Calculated properties

According to Stillinger-Weber (force field), Zn7Se2Te5 (R3m) (remark: without LO-TO splitting) has an ω_max(Γ) of 309 cm-1.
According to DFT (PBEsol), Co6 Li1 P4 (P-6m2) has a density of electronic states g(E) within roughly 0.4 eV on either side of the Fermi level of 0.562 states/eV per atom.